{"compound": "amorphous Al2O3 film surface with an areal OH density of 7.2/nm²", "system": "MoCl5 adsorbed on a full inhibitor layer of acetylacetone (enol) (bound by Hacac + OH* → C5H7O2* + H2O; 3.6 per nm²), 1.11 nm² cell", "method": "rev-vdW-DF2//r²SCAN+rVV10", "remark": "not checked against measurements; one patch of a glass that a learned potential made; the adsorbed precursor is ionized, so this holds only at about one per cell; the slab has a lower form", "molecular adsorption energy (negative if bound) [eV]": -0.81}
{"compound": "defect complex V_O + 2 F near the heterointerface of an amorphous HfO2 film on amorphous InGaZn4O7", "system": "1.0 Å into the amorphous HfO2 from interface 1", "method": "HSE06", "remark": "one site in one model; not checked against measurements", "binding energy (positive if bound) relative to 2 free F atoms (charge 0 before and after) [eV]": 10.92}
{"compound": "amorphous In-Ga-Zn oxide (In:Ga:Zn = 2:1:2)", "system": "Zn atom (bonded to 5 O; 2.79 Å from the defect) at an O vacancy holding one H (charge -1; as H on metal; the missing O was bonded to 2 Ga and 1 Zn; nearest metals Zn at 1.7 Å, Ga at 1.8 Å, Ga at 2.6 Å, Zn at 2.9 Å and In at 3.2 Å)", "method": "HSE06 on r²SCAN geometries", "remark": "such values missed their lab check; a learned potential made the glass; it may ionize in a larger cell; metals trap two of the electrons, and in HSE06 such forms are almost never as stable as charge +1; includes a lasting rearrangement of the glass", "quadrupole coupling C_Q of ⁶⁷Zn [MHz]": 7.3}
{"compound": "the reaction C2H4* → 2 CH2* on Al/Sc-terminated Al3Sc(111)", "method": "harmonic transition-state theory on rev-vdW-DF2", "remark": "this method missed its lab check on barriers", "log10 of the forward rate constant in s⁻¹ (200 °C)": 0.4, "log10 of the forward rate constant in s⁻¹ (300 °C)": 2.7, "log10 of the forward rate constant in s⁻¹ (400 °C)": 4.4, "log10 of the backward rate constant in s⁻¹ (300 °C, per site at unit coverages)": -2.8, "log10 of the reaction probability per collision from the gas (300 °C)": -5.6}
{"compound": "aqueous SiF3-OSiH3 + H2SO4 reaction (Si–O cleavage, SiO2 cluster model)", "system": "3 further explicit waters, etchant at 1 mol/L, its parts already together, associative path", "method": "ωB97M-V/SMD//B3LYP-D4", "remark": "this method missed its lab check", "electronic energy of the reactant complex relative to the separated reactants [kJ/mol]": -29.1, "electronic energy of the first transition state relative to the separated reactants (Si-O forms) [kJ/mol]": -26.3, "electronic energy of the first intermediate relative to the separated reactants (adduct) [kJ/mol]": -28.7, "electronic energy of the second transition state relative to the separated reactants (H transfer) [kJ/mol]": -2.1, "electronic energy of the second intermediate relative to the separated reactants (adduct) [kJ/mol]": -5.3, "electronic energy of the third transition state relative to the separated reactants (Si-O breaks) [kJ/mol]": 3.5}
{"compound": "(312) twin boundary in rutile SnO2", "method": "PBEsol", "remark": "not checked against measurements; a lower structure may exist; may depend on the cell's size", "grain boundary energy [J/m²]": 1.769}
{"compound": "rhombohedral AlF3", "system": "Cl interstitial (Cl_i)", "method": "G0W0@r²SCAN + r²SCAN relaxation energies", "remark": "a lower state may be missing; an unsure finite-size correction; the carriers may be the host's own; a charge may not be stable; the host's gap may be too narrow; not converged with the cell's size; not checked against measurements", "transition level above valence band (+2/+1) [eV]": 2.71}
{"compound": "(Zn, Zr)-codoped w-Al0.75Sc0.25N with Zn on 8.33% and Zr on 8.33% of cation sites", "system": "stress-free, one quasi-random Al28Sc12Zr4Zn4N48 cell", "method": "r²SCAN+rVV10", "static permittivity perpendicular to c (at fixed strain)": 10.06, "static permittivity along c (at fixed strain)": 14.34}
{"compound": "WOCl4 on the 2×1 reconstructed Si(100) surface terminated by one Cl per dimer atom", "system": "coverage 0.85 per nm², intact", "method": "r²SCAN+rVV10", "net Bader charge on the adsorbate [e]": -0.01, "vacuum level shift on adsorption [eV]": 0.34}
{"compound": "WO(C2H4)Cl3* dissociation into WOCl3* and C2H4* on W(110)", "method": "harmonic transition-state theory on RPBE//rev-vdW-DF2", "remark": "the barrier may be far too high, as the path may not begin at the reactant's lowest pose; only an estimate, as no saddle converged", "log10 of the backward rate constant in s⁻¹ (300 °C, per site at unit coverages)": -3.6}
{"compound": "solid Co(C6H10)(C5H5) (C6H10 has SMILES C=C(C)C(=C)C)", "system": "molecular crystal, space group P21/c, 4 formula units per primitive cell", "method": "r²SCAN+rVV10//rev-vdW-DF2", "remark": "the same calculation in rev-vdW-DF2 missed its lab check on differences between like compounds; melting and decomposition are ignored; a very soft mode may overstate the entropy and pressure", "log10 of the vapor pressure in Pa (0 °C)": -1.1, "log10 of the vapor pressure in Pa (25 °C)": 0.3, "log10 of the vapor pressure in Pa (50 °C)": 1.4, "log10 of the vapor pressure in Pa (100 °C)": 3.3, "sublimation temperature at a vapor pressure of 1 Torr [K]": 340}
{"compound": "initially bare Cu(100), after adsorbing 3.9 Cl per nm²", "system": "reaction Cl(g) → Cl(surface), 1.01 nm² cell", "method": "RPBE//r²SCAN+rVV10", "remark": "r2SCAN+rVV10 missed its lab check", "mean reaction energy (from zero up to this coverage) [eV]": -2.96}